DFT results

We ran r2SCAN on La substituting for vanadium in 1T-vanadium diselenide (P3̄m1) (site fraction 1/9) (remark: doubtful: it includes the strain energy of another functional's geometry) and found that its substitution energy E_sub is -0.9 eV. We ran HSE06 on Li substituting for Al in TiCu2Al (Fm-3m) (1 in 8) and found that its substitution energy E_sub is 1.2 eV. When Au substituting for Ag in SnAgY₂ (P4/mmm) (site fraction 1/8) is calculated with HSE06, the substitution energy E_sub is -0.9 eV. We ran AM05 on Pd substituting for Rh in LiZrRhSn (F-43m) (1 in 8) (remark: doubtful: it includes the strain energy of another functional's geometry) and found that its substitution energy E_sub is 1.1 eV. We ran PBEsol on Rh substituting for Cu in T′-lanthanum cuprate (I4/mmm) (site fraction 1/5) and found that its substitution energy E_sub is 0.6 eV. We ran r2SCAN+rVV10 on Cd substituting for Ta in D022 Pd₃Ta (site fraction 1/9) (remark: doubtful: it includes the strain energy of another functional's geometry) and found that its substitution energy E_sub is 0.7 eV. We ran PET-OMat-S (machine-learned potential) on Fe substituting for Cu in Sn₃CuAuCo (P3̄m1) (site fraction 1/6) and found that its substitution energy E_sub is 0.3 eV. When Ag substituting for Cu in CuCoLa₂C (P4/mmm) (site fraction 1/6) is calculated with HSE06, the substitution energy E_sub is -0.2 eV. We ran r2SCAN on Pt substituting for Fe in GaNiFeNb (I4̄m2) (site fraction 1/8) and found that its substitution energy E_sub is -1.1 eV. We ran PET-OMat-S (machine-learned potential) on Cl substituting for Se (site 1 of 2) in Sn₃S₄Se₂ (P3m1) (site fraction 1/14) (remark: doubtful: it includes the strain energy of another functional's geometry) and found that its substitution energy E_sub is -1.2 eV. When In substituting for Pt (site 1 of 2) in Pt₂Sn₂TiSe₁₀ (P3m1) (site fraction 1/6) is calculated with r2SCAN+rVV10, the substitution energy E_sub is -0.1 eV. We ran PBEsol on Ni substituting for Pd in pyrite-type palladium diselenide (site fraction 1/8) and found that its substitution energy E_sub is 0.0 eV.